## amorphous InGaZnO4 of low density (5.53 g/cm³), O atom (bonded to 1 In and 2 Zn at 1.89 to 2.13 Å), defect-free, quenched sample 8
DFT-r2SCAN results
remark: such values missed their lab check; a learned potential made the glass; the sign means little, as η is near 1
¹⁷O quadrupolar coupling constant C_Q: 4.77 MHz
η (EFG): 0.92

## amorphous indium gallium zinc oxide with an atomic ratio of In:Ga:Zn = 1:2:1, O atom (bonded to 1 In and 3 Zn; 2.46 Å from the defect) at an O vacancy holding two H (charge 0; as two H on metals; the missing O was bonded to 1 In, 2 Ga and 1 Zn; nearest metals Ga at 1.8 Å, Ga at 2.1 Å, In at 2.1 Å, Zn at 2.6 Å and Zn at 3.6 Å)
DFT-r2SCAN results
remark: such values missed their lab check; a learned potential made the glass
¹⁷O quadrupolar coupling constant C_Q: 1.66 MHz
η (EFG): 0.36